* ZnNi$_{6}$Ta (#187): HSE06 average DOS within approximately ±0.4 eV of the Fermi level 0.343 states/eV per atom
* Ag$_{3}$SiTe$_{4}$ (#121), Br replacing Te, 1-in-16 replacement: r²SCAN cell parameter a 6.287 angstrom, c 12.52 angstrom, average distance from the dopant site to its 4 nearest neighbors 3.110 angstrom, relative change in mean atomic volume 1.264 %
* In$_{2}$Sc$_{3}$Mg (#123), (110)-oriented surface, t$_{film}$ = 10.0 Å: HSE06 (remark: doubtful: it includes the strain energy of another functional's geometry) surface energy σ 1.11 J/m2
* PtTi$_{10}$Sb$_{5}$ (#97), neutral Ti vacancy (15-fold site), 32-site supercell, all Δμ = 0 relative to the elemental phases: PBEsol E$_{f}$ 1.97 eV
* InCaBr$_{3}$, slab model of the (010) surface, thickness: approx. 14 Å: HISS+SOC computed direct band gap 3.922 eV
* Sn$_{6}$AgAu$_{2}$Pd$_{3}$ (#12), (100)-oriented surface, t$_{film}$ = 19.8 Å: HISS average DOS within approximately ±0.2 eV of the Fermi level 0.295 states/eV per atom
* wolframite-type nickel molybdate, Bi replacing Mo, 1-in-8 replacement: r2SCAN+rVV10 (remark: not the ground state) ΔE$_{sub}$ 6.12 eV
* MnLa$_{4}$OS$_{6}$ (#186), N replacing O, 1-in-4 replacement: HSE06 (remark: not the ground state) computed largest energy gap near the Fermi level 2.859 eV, computed energy separation between the highest filled and lowest empty states 0.000 eV, cell spin magnetic moment 19 μB, maximum site-projected spin moment 4.435 μB
* TaTiMg (#129), (110)-oriented surface, t$_{film}$ = 4.6 Å: r2SCAN+SOC (remark: doubtful: it includes the strain energy of another functional's geometry) surface energy σ 1.77 J/m2
* LaRu2B2, (010) film, about 9 Å thick: PBEsol computed band gap E$_{g}$ 0.00 eV
* Al3Ga5P4As4 (P-1): HSE06 (remark: doubtful: this method may have relaxed the cell to another structure than the given one) E$_{form}$ -0.14 eV/atom
* Ta2NbRu2Cu (P4mm), (110) surface, 6.4 Å film: HSE06 electron work function 4.44 eV
* Co$_{2}$LaB$_{2}$ (#139), (100)-oriented surface, t$_{film}$ = 7.1 Å: PBEsol average DOS within approximately ±0.2 eV of the Fermi level 0.747 states/eV per atom
* TaNbCo2 (P21/m), (010) surface, 5.9 Å film: OFR2 electron work function 4.37 eV
* Sc4RhNi2 (R-3m), (0001) surface, 7.2 Å film: LDA average DOS within approximately ±0.2 eV of the Fermi level 0.703 states/eV per atom
* Pt$_{2}$CoZr, slab model of the (100) surface, t$_{film}$ ≈ 8 Å, surface ∥ parent {110}_tet, Fe replacing the outermost Co: HSE06 electron work function 4.32 eV
* Cs$_{2}$P$_{2}$MnSe$_{6}$ (#14), As replacing Se (site 2 of 3), 8.33% As substitution: r2SCAN+rVV10 cell spin magnetic moment 9 μB, maximum site-projected spin moment 4.552 μB
* VPd6Cu5 (C2/m), Ag substituting for Cu (site 3 of 3), 1 in 15: HSE06 (remark: doubtful: it relaxed to a cell whose proportions differ from the given one's by over 8%) average DOS within approximately ±0.4 eV of the Fermi level 0.372 states/eV per atom
* AuKRbBr$_{4}$ (#47): rSCAN computed band gap E$_{g}$ 0.00 eV
* MoSc$_{2}$CaO$_{6}$ (#146), H replacing O (4-fold site), 1-in-24 replacement: PBEsol (remark: doubtful: two programs disagree under PBEsol) maximum site-projected spin moment 1.353 μB
* HfZrTaSe6 (R3), sheet, 1 layer: HSE06+D3(BJ) (remark: doubtful) electron work function 4.98 eV
* B20 NiSi (P213): SCAN+rVV10 average DOS within approximately ±0.4 eV of the Fermi level 0.337 states/eV per atom
* Cu$_{4}$Ag$_{4}$PO$_{5}$ (#13), pair arrangement: intermediate: r2SCAN+D3(BJ)-ATM (remark: doubtful: the cells may be in different spin or electronic states, so their differences needn't come from the stated change) average DOS within approximately ±0.4 eV of the Fermi level 0.298 states/eV per atom, pair binding energy (negative = bound) -0.139 eV
* Cs2SrMnBr6 (P-3m1), (10-10) surface, 13.3 Å film: SOGGA magnetic moment per atom 0.50 μB per atom